Calculated properties

ZrN (Fm-3m), free-standing 0.45 nm diameter [100] nanowire, 6 atoms per repeat, as Zr3N3 by RPBE on rescaled r2SCAN geometries (remark: this method missed its lab check on elements' work functions; run without spin, though it may be magnetic) → work function 2.54 eV
Al3Hf (I4/mmm), free-standing 0.47 nm thick (112) film, D022 structure, 2 atomic layers by r2SCAN (remark: this method missed its lab check on elements' work functions) → work function 4.15 eV
Cu2Al3 (P-3m1), free-standing 0.61 nm diameter [0001] nanowire, 10 atoms per repeat, as Al6Cu4 by PBEsol on rescaled r2SCAN geometries (remark: this method missed its lab check on elements' work functions; partly reconstructed from the ideal cut; counted from a Fermi level inside its gap) → work function 4.26 eV
Rh(111) slab, initially bare, with Cl surface coverage of 4.0 atoms per square nanometre, 0.75 nm² cell by r2SCAN+rVV10 (remark: r2SCAN+rVV10's magnetism here may be an artefact; this method missed its lab check on level shifts) → work function 5.15 eV, change in work function from the unmodified surface -0.09 eV
atomic Cl adlayer on the Al/Cu-terminated θ-CuAl₂(101) surface, 1.41 nm² cell by rev-vdW-DF2 → work function Φ at 0.7 nm⁻² 4.71 eV, layer-averaged Bader charge of the adsorbates at a surface density of 0.7 nm⁻² -0.77 e, work function Φ at 2.8 nm⁻² 4.96 eV, layer-averaged Bader charge of the adsorbates at a surface density of 2.8 nm⁻² -0.75 e, work function Φ at 4.3 nm⁻² 5.04 eV, layer-averaged Bader charge of the adsorbates at a surface density of 4.3 nm⁻² -0.74 e
hafnium disilicide (Cmcm, No. 63), unsupported nanowire of diameter 0.92 nm with its axis along [001], made, 15 atoms per repeat, as Hf5Si10 by PBEsol on rescaled r2SCAN geometries (remark: this method missed its lab check on elements' work functions; partly reconstructed from the ideal cut) → work function 4.37 eV
single Hf atom on freestanding 1H-NbS₂ monolayer with an S divacancy formed by removing the top and bottom S atoms of one column, where it lands, in a periodic sheet of 46 atoms by rev-vdW-DF2 → electron work function at the surface on the atom's side 5.40 eV
Ag(111) slab, initially bare, with O surface coverage of 27.8 atoms per square nanometre, 0.86 nm² cell by rev-vdW-DF2//r2SCAN+rVV10 (remark: a rebuilt layer, which a real surface needn't reach; r2SCAN+rVV10 missed its lab check on level shifts; the slab may be too thin) → work function 5.76 eV, change in work function from the unmodified surface 1.03 eV
tantalum phosphide (I4₁md, No. 109), unsupported nanowire of diameter 2.05 nm with its axis along [100], made, 70 atoms per repeat, as Ta35P35 by PBEsol on rescaled r2SCAN geometries (remark: this method missed its lab check on elements' work functions; partly reconstructed from the ideal cut) → work function 4.19 eV
initially bare Ir(100), after adsorbing 20.4 O per nm², 1.18 nm² cell by rev-vdW-DF2//r2SCAN+rVV10 (remark: a rebuilt layer, which a real surface needn't reach; r2SCAN+rVV10 missed its lab check on level shifts; r2SCAN+rVV10's magnetism here may be an artefact; this coverage is unstable against its neighbours, or a lower structure was missed) → work function 6.88 eV, change in work function from the unmodified surface 1.08 eV
Co(0001) slab, initially bare, with H surface coverage of 6.3 atoms per square nanometre, 0.63 nm² cell by RPBE//r2SCAN+rVV10 (remark: r2SCAN+rVV10 missed its lab check on level shifts) → work function 4.81 eV, change in work function from the unmodified surface -0.02 eV
initially clean NiSi(010) (Pnma setting, b the shortest axis) after adsorption of 0.9 N/nm², 1.13 nm² cell by rev-vdW-DF2//r2SCAN+rVV10 (remark: a rebuilt layer, which a real surface needn't reach; the starting surface has a lower form) → work function 4.99 eV, change in work function from the unmodified surface 0.12 eV